DFT results

According to PBE, a (010)-oriented AgAl$_{3}$ surface (space group C2/m) (5.9 Å film) has a density of states N(E) averaged over approximately E$_{F}$ ± 0.2 eV of 0.615 states/eV per atom.